First-principles data

According to HSE06, La₄Ga₂O₉ cuspidine has a net moment of 0.0 μB/atom.
According to PBEsol, orthorhombic CaPbTi₂O₆ (space group Amm2, orthorhombic) has a net moment of 0.0 μB/atom.
At the rev-vdW-DF2 level, PtTeICl (space group P21/m) shows a net moment of 0.0 μB/atom.
At the r2SCAN level, D022 TaAl₃ (space group I4/mmm, tetragonal) shows a net moment of 0.0 μB/atom.
At the r2SCAN+rVV10 level, cubic AuGeTe (space group P2₁3, cubic) shows a net moment of 0.0 μB/atom.
At the HSE06 level, monoclinic Ti₉SnO₂₀ (space group C2/m, monoclinic) shows a net moment of 0.0 μB/atom.
At the r2SCAN+rVV10 level, monoclinic In₂Ga (space group C2/m, monoclinic) shows a net moment of 0.0 μB/atom.
At the r2SCAN+rVV10 level, trigonal K₆Mn₃Br₁₄ (space group P3, trigonal) (remark: the magnetic order is undecided) shows a net moment of 0.6 μB/atom.
At the r2SCAN level, orthorhombic Ti₃OsB₄ (space group Pmmm, orthorhombic) shows a net moment of 0.0 μB/atom.
At the HSE06 level, orthorhombic Zn₃Hf₂O₇ (space group Cmc2₁, orthorhombic) shows a net moment of 0.0 μB/atom.
According to revTPSS, CsCl-type ScIr has a net moment of 0.0 μB/atom.
At the r2SCAN level, CoNiPt2 (space group P4/mmm) shows a net moment of 1.0 μB/atom.
According to r2SCAN, tetragonal BaLaBi (space group I4/mmm, tetragonal) (remark: the magnetic order is undecided) has a net moment of 0.3 μB/atom.
At the r2SCAN level, Tb6Ni2Hg (space group Immm) (remark: 4f moments left out) shows a net moment of 0.0 μB/atom.
At the HSE06 level, beta-SrCN₂ (space group R3̄m, rhombohedral) shows a net moment of 0.0 μB/atom.
According to HSE06, tetragonal Na₂LaYF₈ (space group I4̄, tetragonal) has a net moment of 0.0 μB/atom.
At the r2SCAN+rVV10 level, cubic BiNiTe (space group P2₁3, cubic) shows a net moment of 0.0 μB/atom.
At the r2SCAN level, rock-salt SnTe shows a net moment of 0.0 μB/atom.
According to r2SCAN, trigonal Cr₂S₃ (remark: the magnetic order is undecided) has a net moment of 0.3 μB/atom.
At the r2SCAN level, Y4IrAg (space group F-43m) shows a net moment of 0.0 μB/atom.
According to HSE06, hexagonal ScGaO₃ (space group P6₃cm, hexagonal) has a net moment of 0.0 μB/atom.
According to HSE06, monoclinic Ag₄HgGe₂S₇ (space group Cc, monoclinic) has a net moment of 0.0 μB/atom.
According to r2SCAN, orthorhombic Ni₅Zn₂Sb (space group Cmmm, orthorhombic) has a net moment of 0.0 μB/atom.
According to r2SCAN, orthorhombic TaAl₂ (space group Pnma, orthorhombic) has a net moment of 0.0 μB/atom.